Computed values

With ωB97X-D3(BJ), we obtain for gaseous GeMeF3⁻ (doublet, anion of: trifluoro(methyl)germane) a largest F–Ge–F bond angle of 164 degrees.